DFT results

HPb2PF10 [P-1], Ge substituting for Pb, 1 in 4 by r2SCAN+rVV10 => ΔE_sub 1.49 eV
LaYNi4Ga2 [P-6m2], Cu_Ni center (next to 3 Ga, 1 La, 3 Ni and 3 Y), substituted fraction x = 1/16 by SevenNet-0 (machine-learned potential) => ΔE_sub 0.21 eV